Computed values

At the r2SCAN+rVV10 level, a single Ir adatom on the Os(0001) surface shows a shortest distance to an Os atom at the most stable adsorption site of 2.43 Å, a height h at the preferred adsorption site, above the top atom of the clean surface of 1.77 Å, a Bader charge at the most stable site of -0.33 e, a magnitude of the Hirshfeld atomic spin population N↑ − N↓ of the adatom at the minimum-energy site of 0.00 μB and an energy in the hcp hollow less that in the fcc hollow of -0.454 eV.